First-principles data

compound & symmetry & case & functional & remark & net magnetization [Bohr magnetons per atom] \\
\hline
Cs2RhCl5 & P4/mmm & - & AM05 & - & 0.0 \\
MgV2O4 & I41/amd & - & hybrid DFT (HSE06) & - & 0.0 \\
Ru2CoPt4Cu & P4/mmm & - & DFT (r2SCAN) & - & 0.8 \\
Ce2Se2BrCl & P-4m2 & - & DFT-PBEsol & - & 0.3 \\
Hf2TiIrO8 & C2/m & biaxial ε∥ = -4.5%, (001) plane & DFT (r2SCAN) & - & 0.1 \\
MnCu3Al2 & P4/mmm & - & PBEsol+SOC & not the ground state & 0.6 \\
SrMnAs & P4/nmm & under 4.5 GPa & hybrid DFT (HSE06) & doubtful: it relaxed to a cell whose proportions differ from the given one's by over 8% & 1.3 \\
Mn2RhSe4 & C2/m & up-up-down spin configuration & DFT (r2SCAN) & - & 0.4 \\
BaNiO2 & P3121 & FM configuration & r²SCANh & - & 0.5 \\
FeCo2Rh & Pmm2 & - & v2-sregTM & not the ground state & 1.7 \\
barium iron tantalate & Fm-3m & 120° spiral spin structure & WC & - & 0.0 \\
CoNi5 & C2/m & - & r²SCAN+SOC & - & 0.9 \\
IrAl2BiO8 & Cmmm & with the lattice vectors of IrIn2BiO8 & DFT (r2SCAN) & - & 0.2 \\
Pt5NiP & P4/mmm & - & vdW-DF & - & 0.0 \\
Mn3Sn & Fm-3m & -1.5% [001] uniaxial strain & hybrid DFT (HSE06) & not the ground state & 3.1 \\
InZnVF6 & P312 & AFM stacking of FM (10-10) layers & hybrid DFT (HSE06) & - & 0.0 \\
FeCo2Ge4 & C2/m & biaxial ε∥ = +1.6%, (001) plane & BEEF-vdW & - & 0.1 \\
RuPtCoAl3 & P4mm & biaxial ε∥ = -1.5%, (001) plane & DFT-PBEsol & - & 0.0 \\
plutonium(III) oxide & P-3m1 & ε = +3.6% along [11-20], all other strain components zero & SOGGA11 & - & 2.0 \\
CrRhPtPd & P4mm & biaxial ε∥ = +3%, (100) plane & hybrid DFT (HSE06) & - & 0.0 \\
VAu2 & Cmcm & biaxial ε∥ = +1.2%, (010) plane & hybrid DFT (HSE06) & - & 0.0 \\
Pd3CoPtNi5 & Pm & biaxial ε∥ = -1.5%, (001) plane & BEEF-vdW & - & 0.6 \\
Mo3InO9 & P6mm & +1.2% [0001] uniaxial strain & DFT (r2SCAN) & - & 0.1 \\
Ni4Cu3 & I4/mmm & - & DFT (r2SCAN) & - & 0.3 \\